When SiC$_3$ (Cc, #9) is calculated with SCAN (remark: doubtful: it includes the strain energy of another functional's geometry), the E$_f$ is 0.66 eV/atom.
We ran MACE-MPA-0+D3(BJ) (machine-learned potential) on CdZnPbO$_4$ (Pmma, #51) and found that its E$_f$ is -1.28 eV/atom.
We ran PBEsol on LaScBi2Al4O12 (P-42m) and found that its E$_f$ is -2.74 eV/atom.
When a 2D form of ordered Hf$_{0.5}$Ti$_{0.5}$S$_2$ (P2/m, #10) (1 layer) is calculated with LDA (remark: doubtful: it includes the strain energy of another functional's geometry), the E$_f$ is -1.50 eV/atom.
When AgSiF6 (P-1) is calculated with vdW-DF-cx, the E$_f$ is -2.36 eV/atom.
When Ru$_7$Rh$_3$ (P-6m2, #187) is calculated with PBEsol, the E$_f$ is 0.00 eV/atom.
When CaBi$_2$ (Cmcm, #63) is calculated with r2SCAN (remark: doubtful: it includes the strain energy of another functional's geometry), the E$_f$ is -0.61 eV/atom.
When ordered Hf$_{0.5}$Zr$_{0.5}$O$_2$ (Pban, #50) is calculated with PBEsol, the E$_f$ is -3.55 eV/atom.
When Y$_2$ScAlN$_4$ (R3m, #160) is calculated with LDA (remark: doubtful: it includes the strain energy of another functional's geometry), the E$_f$ is -1.85 eV/atom.
When PtSeTe (P3m1, #156) is calculated with PBE (remark: doubtful: it includes the strain energy of another functional's geometry), the E$_f$ is -0.33 eV/atom.
We ran r2SCAN on CeZr$_3$O$_8$ (Pm-3m, #221) and found that its E$_f$ is -3.66 eV/atom.
When Ga$_3$ScAl$_2$N$_6$ (P31m, #157) is calculated with PBE (remark: doubtful: it includes the strain energy of another functional's geometry), the E$_f$ is -1.09 eV/atom.